Crystal; Symmetry; Case; Theory; Remark; Result
CuCo₂MnN; P2/m, No. 10; Cr-for-Cu substitution (CrCu), 1 in 6; HSE06; -; "density of states N(E) averaged over approximately EF ± 0.4 eV 0.153 states/eV per atom; spin polarisation near the Fermi level -24.25 %; total spin magnetic moment of the cell 47.66 μ_B; largest atomic spin magnetic moment 3.922 μ_B"
In5N2P2Sb; I-4m2; -; TM; -; density of states N(E) averaged over approximately EF ± 0.4 eV 0.205 states/eV per atom
In₃Hg₂ZnP₃S₃; Cm, No. 8; -; HSE06; -; mixing energy relative to HgInPS and ZnInPS in the R3m structure -3.944 meV atom⁻¹
MgNbCo2; -; (110) film, about 11 Å thick, with In for the outermost Mg; HSE06; -; computed energy gap 0.00 eV
ordered Hg₀.₆Zn₀.₄S; Cm, No. 8; neutral Hg-on-Zn antisite (HgZn) (site 1 of 2), 30-atom cell, from the pure elements; PBEsol; -; ΔEf 1.13 eV
CuCoNiS4; Imma; neutral Co-on-Ni antisite, 28-atom cell; HSEsol; -; density of states N(E) averaged over approximately EF ± 0.4 eV 0.165 states/eV per atom
Pb2CdSeTe2; P-3m1; neutral Te vacancy, 24-atom cell; HSE06; -; "mean outward displacement of first-shell atoms from the defect site -0.027 Å; displacement d_max of the most displaced host atom 0.449 Å"
Cd2Zn3S2Se3; Cm; neutral Zn vacancy (next to 3 S and 1 Se), 30-atom cell, from the pure elements; OFR2; doubtful: it includes the strain energy of another functional's geometry; ΔEf 3.71 eV
Mo₃NbSe₆Te₂; P3m1, No. 156; P-for-Te substitution (PTe) (site 1 of 2), 1 in 8; PET-OMAD-S (machine-learned potential); doubtful: it includes the strain energy of another functional's geometry; substitution energy E_sub 0.02 eV
Ga8PAs4Sb3; R3m; neutral Sb vacancy (site 2 of 3), 48-atom cell, from the pure elements; vdW-DF2; doubtful: it includes the strain energy of another functional's geometry; ΔEf 0.16 eV
Ag₄Pt₃Rh₄Pd; Cm, No. 8; -; MACE-MPA-0 (machine-learned potential); -; "transverse sound velocity vt of the polycrystalline aggregate 2.109 km s⁻¹; elastic Debye temperature θD 281.1 K"
CuCo₂Ti₃(101̄0) surface; P3̄m1, No. 164; 10.9 Å film; PBEsol+DMFT; -; "largest local d moment surviving at long times in the paramagnet 0.455 μ_B; largest equal-time local magnetic moment of any d shell 1.714 μ_B; quasiparticle mass enhancement 1.401"
A15 niobium-germanium; -; Sn-for-Nb substitution (SnNb), 1 in 24; r2SCAN+SOC; -; substitution energy E_sub 0.40 eV
TaPt2; Pnma; (001) surface, 4.3 Å film; HSE06; doubtful: it includes the strain energy of another functional's geometry; surface energy σ 2.12 J/m²
ordered HgS₀.₇₅Te₀.₁₂₅Se₀.₁₂₅; Cm, No. 8; -; PET-MAD-S 1.6 (machine-learned potential); -; mean atomic volume 27.7 Å³ per atom
Co₄Nb₂TiGe₄; Imm2, No. 44; -; r2SCAN; -; computed energy gap 0.00 eV
Os₃YB₂; P6/mmm, No. 191; neutral Os-on-Y antisite (OsY), 36-atom cell, from the pure elements; rev-vdW-DF2; doubtful: it includes the strain energy of another functional's geometry; ΔEf 3.28 eV
HfRhGe; P-62m; (10-10) surface, 5.7 Å film; HSE06; doubtful: it includes the strain energy of another functional's geometry; surface energy σ 2.50 J/m²
Sn₃Pd₂(0001) surface; P6₃/mmc, No. 194; 19.5 Å film; HSE06; -; WF 3.92 eV
cubic calcium metasilicate perovskite; Pm3̄m, No. 221; Co-for-Ca substitution (CoCa), 25% Co; PBEsol+U; -; total spin magnetic moment of the cell 3 μ_B
yttrium tetraboride(101) surface; P4/mbm, No. 127; 5.2 Å film; HSE06; -; density of states N(E) averaged over approximately EF ± 0.2 eV 0.244 states/eV per atom
RhCo2Pt; I-4m2; (100) surface, 7.4 Å film; r2SCAN+rVV10; -; surface energy σ 2.64 J/m²
Ta3Ga2N; P4132; -; AM05; doubtful: the average over energy may be far from the value at the Fermi level itself, and can even change the other way; density of states N(E) averaged over approximately EF ± 0.4 eV 0.413 states/eV per atom
LuSeO3Cl; Pnma; (010) surface, 3.4 Å film; PBEsol; -; electron affinity 2.21 eV